First-principles data

We ran rev-vdW-DF2 on In4NbMoS4 in Pm and found that its volume is 22 Å³/atom. When KBr3 in Pnnm is calculated with r2SCAN+rVV10, the volume is 36 Å³/atom. We ran r2SCAN+rVV10 on Mn3SeS2 in P6_3/mmc and found that its volume is 18 Å³/atom. We ran vdW-DF3-opt2 on Ti2O3F2 in Cm and found that its volume is 13 Å³/atom.